[PBE] silicon-I: calculated band gap = 0.63 eV; vs measured: band gap 1.12 eV (adamantine, 300 K)